1. gaseous Ir(CO)2(NO), name: dicarbonyl(nitrosyl)iridium: G0W0@ωB97X-D3(BJ)//ωB97X-D3(BJ) (remark: not checked against measurements) electron binding energy of occupied level 1, numbered downward from the highest with degenerate levels taken together 8.8 eV, electron binding energy of occupied level 2, numbered downward from the highest with degenerate levels taken together 9.2 eV, electron binding energy of occupied level 3, numbered downward from the highest with degenerate levels taken together 9.5 eV, electron binding energy of occupied level 4, numbered downward from the highest with degenerate levels taken together 9.7 eV, electron binding energy of occupied level 5, numbered downward from the highest with degenerate levels taken together 10.3 eV, electron binding energy of occupied level 6, numbered downward from the highest with degenerate levels taken together 16.2 eV
2. amorphous oxide of Ga and Zn in the atomic ratio 5:1, O atom (neighbours Ga at 1.89 Å (which has 4 O), Ga at 1.91 Å (5 O), Ga at 2.05 Å (5 O); 2.55 Å from the defect) at an O vacancy (charge +2; the missing O was bonded to 3 Ga and 1 Zn; nearest metals Ga at 1.9 Å, Ga at 2.3 Å, Zn at 2.5 Å, Ga at 2.8 Å and Ga at 3.0 Å): LAK on r2SCAN geometries (remark: such values missed their lab check; a learned potential made the glass; includes a lasting rearrangement of the glass) nuclear quadrupole coupling constant C_Q of ¹⁷O 6.69 MHz, asymmetry η$_{Q}$ of the quadrupole coupling tensor 0.74